Simulation summary

1. ScHf3Pt2 (Pmc21), (110) surface, 7.9 Å film: GGA-PBEsol work function 3.39 eV
2. Fe₄Ir (I4/m), (110) facet, thickness t = 13.7 Å: GGA-PBEsol work function 4.08 eV
3. SrAu₂ZnGa (I4̄m2), (100) facet, thickness t = 8.6 Å: r²SCAN work function 3.56 eV
4. Sr2Cu (I4/mmm), (110) surface, 8.0 Å film: DFT-LDA work function 2.75 eV
5. TiNiP (Pnma), (001) facet, thickness t = 10.3 Å: WC work function 3.36 eV
6. Sr₄Ca₃Zn₂ (C2/m), (010) facet, thickness t = 6.3 Å: GGA-PBEsol work function 2.78 eV
7. Ti4NiZn (P4/mmm), (110) surface, 8.4 Å film: HSE (remark: doubtful) work function 4.03 eV
8. CaIn₂Ga₂ (I4/mmm), (100) facet, thickness t = 9.1 Å: r²SCAN work function 4.08 eV
9. Ta5Cu (C2/m), (110) surface, 12.8 Å film: GGA-PBEsol work function 3.92 eV
10. TiNi₂Ga (P4/mmm), (110) facet, thickness t = 8.5 Å: r²SCAN work function 4.28 eV
11. La₃CoAl₃Si₂, (10-10) film, ~12 Å thick, indexed on the ordered crystal's axes, outermost La replaced by Sc: GGA-PBEsol work function 3.82 eV
12. InGeTe3 (P21/m), (100) surface, 11.1 Å film: r²SCAN work function 4.82 eV
13. Ta₂Co₃Sn, (10-10) film, ~13 Å thick, indexed on the ordered crystal's axes, outermost Co replaced by Ni: GGA-PBEsol work function 4.55 eV
14. Pd3Ge (Pnma), (010) surface, 11.6 Å film: HSE work function 4.44 eV
15. Au3Ag4, (001) film, about 12 Å thick, with Pd for the outermost Ag: GGA-PBEsol work function 4.99 eV
16. ScPdCu (Cmcm), (100) surface, 6.4 Å film: HSE work function 4.04 eV
17. Mn2Zn5 (C2/c), (110) surface, 8.6 Å film: HSE (remark: not the ground state) work function 4.17 eV
18. Zr₅S₂ (C2/c), (001) facet, thickness t = 15.9 Å: HSE work function 3.50 eV
19. CaMgZn2Al (I-4m2), (100) surface, 8.4 Å film: r²SCAN work function 3.48 eV
20. Sc₅Bi (Cmmm), (100) facet, thickness t = 6.7 Å: r²SCAN work function 3.20 eV
21. ScNiSn (Pnma), (100) facet, thickness t = 13.2 Å: GGA-PBEsol work function 4.34 eV
22. Ti2Se (C2/m), (110) surface, 9.8 Å film: MGGAC work function 3.51 eV
23. LaIrZn (P6̄m2), (112̄0) facet, thickness t = 6.5 Å: r²SCAN work function 3.40 eV
24. LaScPd₂Ga₂, (10-10) film, about 12 Å thick, with zinc in place of the outermost gallium: GGA-PBEsol work function 4.23 eV